atomic hydrogen adsorbed on ruthenium (0001) with silicon preadsorbed at 12.6 atoms/nm², 1.59 nm² cell
functional: r²SCAN+rVV10//rev-vdW-DF2
remark: the same calculation in rev-vdW-DF2 missed its lab check on clean surfaces; an adsorbed state may be short-lived; the layer has a lower arrangement that the search missed; the search may have missed a lower arrangement of the layer
reaction energy of formation from gaseous H2: -0.73 eV

additional nickel atom in the amorphous Ga2O3 matrix, Fermi level at mid-gap
functional: PBEsol on r²SCAN geometries
remark: not checked against measurements; a learned potential made the glass
stable charge state q: 2 e

rutile SnO2 [P42/mnm, #136], substitutional calcium impurity at the tin site, charge -1, spin 1/2, about Cs symmetry, nucleus: Sn with 6 O at 1.96 to 2.14 Å, 2.14 Å from the atom with the most spin
functional: DD-PBE0 on HSE06 geometries
net spin within the atom's Voronoi cell: -0.006 electrons

diffusion of the pair of substitutional Mg and a vacancy on Al sites along the Σ5 (310)[001] symmetric tilt grain boundary in θ-CuAl2
functional: RPBE
remark: not checked against measurements
defect segregation energy with respect to bulk CuAl2 (negative = bound): -0.68 eV

amorphous SiO2 with 4.1 OH per nm², reaction O-H* + O-Ga(NMe2)2* → (O)2Ga(NMe2)* + HNMe2 (later ligand exchange; following O-H* + Ga(NMe2)3 → O-Ga(NMe2)2* + HNMe2; the grafted Ga is bonded to one O and one OH of the surface), 1.45 nm² cell
functional: r²SCAN+rVV10
remark: one patch of a glass that a learned potential made; the starting surface has a lower form
TS bond length of the new H-N bond: 1.39 angstrom
saddle-point distance R(O···H) of the bond broken in the reaction: 1.14 angstrom
saddle-point distance R(Ga···N) of the bond broken in the reaction: 1.92 angstrom
lower bound on the imaginary frequency of the transition state: 302 1/cm

near-interface Si dangling bond backed by three Si, SiO2 on Si(001), 0.7 Å into the Si from interface 2, total charge 0, reaction: Si-H → bare Si + H in a nearby bond
functional: HISS
remark: one path at one site in one model; the same calculation in HSE06 missed its lab check
forward activation energy: 2.58 eV

MoSi2 [I4/mmm, #139], fluorine diffusing interstitially, at the highest saddle for diffusion within the (001) plane, F next to 2 Si and 1 Mo
functional: r2SCAN
lower local-mode energy ħω_⊥ of fluorine transverse to the path (frozen host): 45 meV
higher vibrational energy ħω of F perpendicular to the migration path (host atoms fixed): 62 meV

a shorted capacitor of polar (Pca21) ZrO2 (001) between Pt(110) electrodes, 8 cation planes thick, fcc Pt strained to fit the film, abrupt single-domain model, polarization counted from cubic fluorite, polarized from bottom to top, with one O moved from the film's outermost layer into the electrode at the bottom interface, one per 80 Å², neutral cell
functional: r²SCAN+rVV10
remark: not checked against measurements; the electrode is strained by up to 5.3%; an electrode reconstructed; the defect may be spread over several sites
distance from the removed atom's site to the nearest zirconium after ionic relaxation: 2.26 angstrom
distance from the removed atom's site to the nearest platinum after ionic relaxation: 1.73 angstrom
distance from the removed atom's site to the nearest oxygen after ionic relaxation: 2.45 angstrom
equilibrium distance from the moved O to the nearest Pt: 1.98 angstrom

hydroxylated (001) surface of anatase TiO2 with 4.7 terminal OH groups per nm², C atom (bonded to 2 H, C and Si) of intact adsorbed Si(nPr)Cl3, coverage 0.78 per nm²
functional: r²SCAN ΔSCF on r²SCAN+rVV10 geometries
remark: its lab check passed, but had no case like this; the real surface's full reconstruction is left out
C 1s core-level binding energy (CLBE, from the surface's pre-adsorption vacuum level, aligned to one measured peak): 289.47 eV

Zn-Zr co-doped wurtzite Al0.75Sc0.25N with 8.33% Zn and 8.33% Zr on the cation sites, stress-free, one quasi-random Al28Sc12Zr4Zn4N48 cell, uniform polarization reversal through the layered hexagonal structure
functional: r²SCAN+rVV10
remark: this method missed its lab check; real films switch at far lower fields
intrinsic coercive field from max. dE/dP along the path, forward switching: 11.5 MV/cm
backward intrinsic coercive field (maximum-slope estimate from the switching path): 11.0 MV/cm

bare, unpassivated (-111) surface of the monoclinic polymorph of HfO2, C atom (bonded to O and Co; one of 5 alike) of intact adsorbed dicobalt hexacarbonyl tert-butylacetylene, coverage 0.76 per nm²
functional: r²SCAN ΔSCF on r²SCAN+rVV10 geometries
remark: not checked against measurements; at best metastable, as a reacted form is lower
initial-state part of the C 1s shift (relative to C bonded to O and Co in gaseous CCTBA, a mean over 6 such atoms): -0.04 eV

layered hexagonal AlN co-doped with 16.7 cat% Zn and 16.7 cat% Ge, held flat, stress-free, one quasi-random Al32Zn8Ge8N48 cell
functional: LDA
remark: not checked against measurements
total energy relative to the wurtzite structure: 303.6 meV per formula unit